{"formula": "CsFeTi₂Te₂", "sg": "P4/mmm, No. 123", "xc": "DFT-r2SCAN", "volumetric mass density [g/cm3]": 5.12, "energy of cohesion [eV per atom]": 3.56, "DOS at the Fermi level [per eV per atom]": 0.60}
{"formula": "Rb2TaF7", "sg": "P-4m2", "xc": "DFT-PBE", "volumetric mass density [g/cm3]": 4.06, "signed distance to the hull of all other phases (positive above) [meV per atom]": 6, "energy of cohesion [eV per atom]": 4.98}